First-principles data

Crystal & Space group & Functional & Remark & Result & experiment \\
\hline
BeCr₂O₄ & Pnma & r²SCAN+U & - & maximum atomic magnetic moment μ_max 2.46 μ_B; J_s 0.00 T; magnetic energy difference ΔE = E_other − E_FM (lowest-energy other order) -13 meV per magnetic atom & ordered moment = 1.55 μB (for Cr, 4.2 K, Cr I site) \\
CaY2Co2Si3O12 & I41/acd & r²SCANh & - & maximum atomic magnetic moment μ_max 2.62 μ_B; J_s 0.00 T; magnetic energy difference ΔE = E_other − E_FM (lowest-energy other order) -1 meV per magnetic atom & - \\
Y₃MnAl₄O₁₂ & Ibca & r²SCAN+U & the magnetic order is undecided & maximum atomic magnetic moment μ_max 3.38 μ_B; J_s 0.21 T; magnetic energy difference ΔE = E_other − E_FM (lowest-energy other order) 0.0 meV per magnetic atom & - \\
ZnCr(BO₃)₂ & R3̄ & r²SCAN+rVV10 & - & maximum atomic magnetic moment μ_max 1.77 μ_B; J_s 0.27 T; magnetic energy difference ΔE = E_other − E_FM (lowest-energy other order) 11 meV per magnetic atom & - \\
NiV₂O₄ & Imma & DFT-r2SCAN & - & maximum atomic magnetic moment μ_max 1.50 μ_B; J_s 0.32 T; abs((N_↑ − N_↓)/(N_↑ + N_↓)) at E_F 100 %; magnetic energy difference ΔE = E_other − E_FM (lowest-energy other order) -115 meV per magnetic atom & - \\
Pa₅Co₂₂Sn₃ & P3m1 & DFT-r2SCAN & - & maximum atomic magnetic moment μ_max 1.87 μ_B; J_s 0.73 T; abs((N_↑ − N_↓)/(N_↑ + N_↓)) at E_F 65 % & - \\
ScHf3Ti5 & P-62m & DFT-r2SCAN & - & maximum atomic magnetic moment μ_max 0.56 μ_B; J_s 0.02 T; abs((N_↑ − N_↓)/(N_↑ + N_↓)) at E_F 15 % & - \\
Pt₃Ru₂IrO₁₂ & Cmmm & DFT-r2SCAN & the magnetic order is undecided & maximum atomic magnetic moment μ_max 0.89 μ_B; J_s 0.00 T; abs((N_↑ − N_↓)/(N_↑ + N_↓)) at E_F 0.00 %; magnetic energy difference ΔE = E_other − E_FM (lowest-energy other order) -50 meV per magnetic atom & - \\
NaCrSnO₄ & Pmc2₁ & DFT-r2SCAN & - & maximum atomic magnetic moment μ_max 2.45 μ_B; J_s 0.00 T; magnetic energy difference ΔE = E_other − E_FM (lowest-energy other order) -1 meV per magnetic atom & - \\
EuY₇Si₇O₂₄(PO₄) & P1 & DFT-r2SCAN & the magnetic order is undecided & maximum atomic magnetic moment μ_max 6.67 μ_B; J_s 0.14 T; magnetic energy difference ΔE = E_other − E_FM (lowest-energy other order) 0.0 meV per magnetic atom & - \\
NiNb7V7AsO32 & P1 & r²SCAN+U & - & maximum atomic magnetic moment μ_max 1.66 μ_B; J_s 0.02 T; magnetic energy difference ΔE = E_other − E_FM (lowest-energy other order) -2 meV per magnetic atom & - \\
MnTiN2 & P2/c & DFT-r2SCAN & - & maximum atomic magnetic moment μ_max 3.91 μ_B; J_s 0.00 T; abs((N_↑ − N_↓)/(N_↑ + N_↓)) at E_F 0.00 %; magnetic energy difference ΔE = E_other − E_FM (lowest-energy other order) -69 meV per magnetic atom & - \\
Li₁₇Mg₁₈Ni₄ & I4/mmm & DFT-r2SCAN & the magnetic order is undecided & maximum atomic magnetic moment μ_max 0.38 μ_B; J_s 0.00 T; abs((N_↑ − N_↓)/(N_↑ + N_↓)) at E_F 0.00 % & - \\
Al7Cr8Sb8PoO48 & Cmm2 & r²SCAN+U & the magnetic order is undecided & maximum atomic magnetic moment μ_max 2.18 μ_B; J_s 0.27 T; abs((N_↑ − N_↓)/(N_↑ + N_↓)) at E_F 100 %; magnetic energy difference ΔE = E_other − E_FM (lowest-energy other order) 1 meV per magnetic atom & - \\
VFe2Zn & Fm-3m & DFT-r2SCAN & - & maximum atomic magnetic moment μ_max 2.74 μ_B; J_s 0.82 T; abs((N_↑ − N_↓)/(N_↑ + N_↓)) at E_F 52 % & - \\
GdIn₁₅Ge₈Te₄₈ & P1 & r²SCAN+rVV10 & the magnetic order is undecided & maximum atomic magnetic moment μ_max 7.04 μ_B; J_s 0.04 T; magnetic energy difference ΔE = E_other − E_FM (lowest-energy other order) 0.0 meV per magnetic atom & - \\
NaCaMnV₂(PO₄)₃ & C2/c & r²SCAN+U & - & maximum atomic magnetic moment μ_max 4.28 μ_B; J_s 0.00 T; magnetic energy difference ΔE = E_other − E_FM (lowest-energy other order) -45 meV per magnetic atom & - \\
Gd₄Pt₂N & Fd3̄m & DFT-r2SCAN & - & maximum atomic magnetic moment μ_max 7.25 μ_B; J_s 2.35 T; abs((N_↑ − N_↓)/(N_↑ + N_↓)) at E_F 1 %; magnetic energy difference ΔE = E_other − E_FM (lowest-energy other order) 31 meV per magnetic atom & - \\
Li₄₈MoO₂₂N & Pm & DFT-r2SCAN & - & maximum atomic magnetic moment μ_max 2.38 μ_B; J_s 0.00 T; magnetic energy difference ΔE = E_other − E_FM (lowest-energy other order) -2 meV per magnetic atom & - \\
Ac4Sc3O10 & P21/c & DFT-r2SCAN & the magnetic order is undecided & maximum atomic magnetic moment μ_max 0.06 μ_B; J_s 0.05 T; abs((N_↑ − N_↓)/(N_↑ + N_↓)) at E_F 98 % & - \\
LiCa₇V₄O₁₂ & P3m1 & DFT-HSE06 & - & maximum atomic magnetic moment μ_max 2.23 μ_B; J_s 0.04 T; magnetic energy difference ΔE = E_other − E_FM (lowest-energy other order) -70 meV per magnetic atom & - \\
Mg₇NiO₈ & P4/mmm & r²SCAN+U & - & maximum atomic magnetic moment μ_max 1.66 μ_B; J_s 0.00 T; magnetic energy difference ΔE = E_other − E_FM (lowest-energy other order) -94 meV per magnetic atom & - \\
AgMo₂(PO₄)₃ & C2 & r²SCAN+U & - & maximum atomic magnetic moment μ_max 1.12 μ_B; J_s 0.00 T; magnetic energy difference ΔE = E_other − E_FM (lowest-energy other order) -4 meV per magnetic atom & - \\
Y₁₁BeW₁₂O₄₈ & P1 & r²SCAN+U & the magnetic order is undecided & maximum atomic magnetic moment μ_max 0.43 μ_B; J_s 0.01 T; magnetic energy difference ΔE = E_other − E_FM (lowest-energy other order) 0.0 meV per magnetic atom & - \\